First-principles data

Task: estimate the PBEsol result for FeS (space group No. 186) (remark: doubtful).
Answer: density of states within about 0.2 eV of the Fermi level 1.057 states/eV per atom and mean Fermi velocity 2.670 10⁵ m/s